Simulation summary

Crystal	System	Method	Remark	Result
adsorbate-free Ge(001)-(2×1)	reaction SbH3(g) → SbH2* + H* (dissociative adsorption) at the two atoms of one dimer (bare Ge and bare Ge), 2.56 nm² simulation cell	transition-state theory on r²SCAN+rVV10	this method missed its lab check on barriers; a barrierless path may exist	log10 of the reaction rate per free site in s⁻¹ from the gas at 1 Torr and 300 °C 3.8; log10 of the reaction rate per free site in s⁻¹ from the gas at 1 Torr and 400 °C 3.6; log10 of the reaction rate per free site in s⁻¹ from the gas at 1 Torr and 500 °C 3.5; log10(k/s⁻¹) from the adsorbed state at 300 °C 7.3; log10(k/s⁻¹) from the adsorbed state at 400 °C 8.0; log10(k/s⁻¹) from the adsorbed state at 500 °C 8.6
Si(001)-(2×1):H surface, apart from the reacting sites	reaction SiCl4(g) → SiCl3* + Cl* (dissociative adsorption) at neighbouring atoms of two dimers in one row (bare Si and bare Si), 2.36 nm² simulation cell	transition-state theory on HSE06-D3(BJ)//r²SCAN+rVV10	r2SCAN+rVV10 missed its lab check on barriers	log10 of the reaction rate per free site in s⁻¹ from the gas at 1 Torr and 400 °C 2.0; log10 of the reaction rate per free site in s⁻¹ from the gas at 1 Torr and 600 °C 2.1; log10 of the reaction rate per free site in s⁻¹ from the gas at 1 Torr and 800 °C 2.2; log10 of the reaction rate per free site in s⁻¹ from the gas at 1 Torr and 1000 °C 2.3; log10(k/s⁻¹) from the adsorbed state at 400 °C 8.9; log10(k/s⁻¹) from the adsorbed state at 600 °C 9.7
a-SiO2 with 4.1 F/nm²	ligand transfer F* + SiCl3(CH3) → Cl* + SiFCl2(CH3), which hands Cl to a top Si atom (originally bonded to 3 O and 1 F), in-plane supercell area: 1.45 nm2	transition-state theory on HSE06-D3(BJ)//r²SCAN+rVV10	r2SCAN+rVV10 missed its lab check on barriers; one patch of a glass that a learned potential made; the surface is metastable, as it has a lower form	log10 of the reaction rate per free site (s⁻¹) from the gas at 1 Torr and 150 °C -17.3; log10 of the reaction rate per free site (s⁻¹) from the gas at 1 Torr and 250 °C -14.0; log10 of the reaction rate per free site (s⁻¹) from the gas at 1 Torr and 350 °C -11.6; log10(k/s⁻¹) from the adsorbed state at 150 °C -12.3; log10(k/s⁻¹) from the adsorbed state at 250 °C -7.8; log10(k/s⁻¹) from the adsorbed state at 350 °C -4.7
β-Si3N4(0001) with 6.0 OH and 6.0 NH per nm²	etch step (*N)2(*NH)SiF + HF(g) → (*N)(*NH)SiF2 + *NH (HF breaking the Si-N back bond (to *N), with a neighbouring group of the surface as the proton's relay), 1.50 nm² cell	transition-state theory on RPBE//r²SCAN+rVV10	r2SCAN+rVV10 missed its lab check on barriers; a higher saddle may lie on the way; a lower path may exist; the surface is metastable, as it has a lower form	log10 of the reaction rate per free site in s⁻¹ from the gas phase at 1 Torr and 25 °C -36.4; log10 of the reaction rate per free site in s⁻¹ from the gas phase at 1 Torr and 250 °C -19.6; log10 of the reaction rate per free site in s⁻¹ from the gas phase at 1 Torr and 600 °C -10.6; log10(k/s⁻¹) for barrier crossing from the adsorbed state at 25 °C -30.9; log10(k/s⁻¹) for barrier crossing from the adsorbed state at 250 °C -12.2